Crystal  System  Functional  Remark  Result
underdense amorphous InGaZnO₄ of density 5.24 g/cm³  O atom (bonded to 2 In and 1 Ga; to 2 In, 1 Ga and 1 Zn without the defect; 3.10 Å from the defect) at an O vacancy (charge +2; the missing O was bonded to 2 Ga and 1 Zn; nearest metals Zn at 1.7 Å, Ga at 2.6 Å, Ga at 2.8 Å, Ga at 3.6 Å and Ga at 3.7 Å)  r2SCAN meta-GGA  such values missed their lab check; a learned potential made the glass; includes a lasting rearrangement of the glass  ¹⁷O QCC (C_Q) 5.21 MHz; electric field gradient asymmetry parameter 0.47
amorphous oxide with a metal composition of In:Ga:Zn = 1:1:2  O atom (bonded to 1 In, 1 Ga and 2 Zn at 2.02 to 2.11 Å), defect-free, quenched sample 4  r²SCAN with semicore states  such values missed their lab check; a learned potential made the glass; the sign means little, as η is near 1  ¹⁷O QCC (C_Q) 3.58 MHz
amorphous oxide with a metal composition of In:Ga:Zn = 2:2:1  O atom (bonded to 1 In, 1 Ga and 1 Zn; 2.52 Å from the defect) at interstitial H (charge -1; as H on metal; nearest metals Zn at 1.6 Å, In at 2.3 Å, In at 2.6 Å, Ga at 3.4 Å and In at 3.6 Å)  r2SCAN meta-GGA  such values missed their lab check; a learned potential made the glass; usually not the lowest form at this charge  ¹⁷O QCC (C_Q) 6.37 MHz; electric field gradient asymmetry parameter 0.12
amorphous oxide with a metal composition of In:Ga:Zn = 2:1:1  O atom (bonded to 4 In; 3.59 Å from the defect) at an O vacancy holding one H (charge +1; as H on metal; the missing O was bonded to 3 In and 1 Zn; nearest metals Zn at 1.9 Å, In at 2.2 Å, In at 2.4 Å, In at 2.6 Å and In at 3.5 Å)  HSE06 on r²SCAN geometries  such values missed their lab check; a learned potential made the glass  ¹⁷O QCC (C_Q) 2.99 MHz